Calculated properties

HISS predicts that Ti2Se3 (R-3m, rhombohedral) (+2% [11-20] uniaxial strain) has a calculated band gap of 0.00 eV.
PBEsol gives CaLaPd2As2 (P-3m1, trigonal) a density of states within about 0.2 eV of the Fermi level of 0.315 states/eV per atom.
HSE06 predicts that La3CuN3 (P4/mmm) has an elastic constant C33 of 269.2 GPa, an elastic constant C44 of 51.82 GPa, a Poisson's ratio (Hill average) of 0.269, a longitudinal speed of sound in a polycrystal of 5.467 km/s, a transverse speed of sound in a polycrystal of 3.073 km/s and an elastic Debye temperature of 391.1 K.
HSE06 predicts that YbLa2O4I (P4/mmm) (+3% biaxial strain in the (001) plane, other dimensions held) (remark: 4f levels left out) has a calculated band gap of 4.03 eV.
PBEsol predicts that Ag3PrBi2 (P-3m1) has a formation energy of -0.23 eV per atom.
PBEsol+DMFT gives Sr2CuO2ClI (I4mm, tetragonal) a largest lasting moment of a d shell in the paramagnet of 0.820 μB and a largest instantaneous moment of a d shell of 0.925 μB.
r2SCAN+D3(BJ)-ATM predicts that C6H4BClF3AsO2 (C2/c, monoclinic) (remark: without LO-TO splitting) has a highest zone-center phonon of 3701 cm⁻¹.
HSE06 gives MgZn6Se5Te2 (R3m, rhombohedral) a calculated band gap of 1.25 eV.
PET-OMAD-S+D3(BJ) (machine-learned potential) predicts that SiSSe (P21/c, monoclinic) (+1% [001] uniaxial strain) has an energy relative to the unstrained cell of 0.423 meV/atom and a uniaxial stress, positive in tension of 0.630 GPa.
r2SCAN+D3(BJ) predicts that C8H6S2 (P21/c, monoclinic) (+2.4% [001]/[010] shear strain) (remark: without LO-TO splitting) has a highest zone-center phonon of 3248 cm⁻¹.
PBEsol+SOC gives RuIr2Co (Pmmm, orthorhombic) (UUD spin structure) (remark: doubtful) an energy relative to the parallel start of 7.183 meV per Co atom.
AM05 predicts that Sc2Zn (I4/mmm, tetragonal) has a calculated band gap of 0.00 eV.
r2SCAN predicts that CoSnO3 (R-3) (-1% uniaxial strain along [0001]) has a calculated band gap of 0.76 eV.
HSE06+D3(BJ) predicts that Ta2Se5 (Pmmn, orthorhombic) has a calculated band gap of 1.12 eV.
optPBE-vdW gives LiTiCoSn (F-43m) (on the lattice of LiTiRhSn) a shear modulus (Hill average) of 44.44 GPa, a Young's modulus (Hill average) of 111.5 GPa, an elastic constant C11 of 129.1 GPa, an elastic constant C12 of 49.29 GPa and an elastic constant C44 of 47.76 GPa.
MACE-MPA-0 (machine-learned potential) predicts that Y2NiAl4Si2 (I4/mmm, tetragonal) has a shear modulus (Hill average) of 60.16 GPa, a Young's modulus (Hill average) of 148.5 GPa, an elastic constant C11 of 165.8 GPa, an elastic constant C12 of 54.15 GPa, an elastic constant C13 of 52.67 GPa and an elastic constant C33 of 188.2 GPa.
AM05+SOC gives B2 TiRu (Pm-3m) a calculated band gap of 0.00 eV. In experiments on it, the band gap is 0 eV (B2, a metal, no gap).
WC predicts that CoTi2S4 (C2/m, monoclinic) has a density of states within about 0.2 eV of the Fermi level of 0.609 states/eV per atom.
MACE-MPA-0 (machine-learned potential) predicts that Ta5W2 (C2/m) has a shear modulus (Hill average) of 71.46 GPa, a Young's modulus (Hill average) of 195.9 GPa, a Poisson's ratio (Hill average) of 0.371, a longitudinal speed of sound in a polycrystal of 4.494 km/s, a transverse speed of sound in a polycrystal of 2.038 km/s and an elastic Debye temperature of 263.2 K.
r2SCAN+D3(BJ) predicts that In3Se4 (R-3m, rhombohedral) (-2.4% [1-100] uniaxial strain) has a density of states within about 0.2 eV of the Fermi level of 0.155 states/eV per atom, an energy relative to the unstrained cell of 3.883 meV/atom and a uniaxial stress, positive in tension of -2.001 GPa.
r2SCAN+D3(BJ) predicts that C2HgN2O2 (Cmce, orthorhombic) has a volume of 15.0 Å³ per atom.
r2SCAN predicts that H4Pb2CuO4Br2 (P4mm, tetragonal) has a formation energy of -1.12 eV per atom.
r2SCAN predicts that W2AlInO8 (Cm, monoclinic) has an onset of strong absorption (10 per μm) of 3.038 eV, a refractive index at 589 nm of 2.633, an extinction coefficient at 589 nm of 0.038, a refractive index at 193 nm of 1.764 and an extinction coefficient at 193 nm of 0.775.
PET-OMat-S (machine-learned potential) gives Mo4Mn5CrCo2 (C2/m, monoclinic) a shear modulus (Hill average) of 106.0 GPa, a Young's modulus (Hill average) of 278.2 GPa, a Poisson's ratio (Hill average) of 0.312, a longitudinal speed of sound in a polycrystal of 6.460 km/s, a transverse speed of sound in a polycrystal of 3.374 km/s and an elastic Debye temperature of 486.7 K.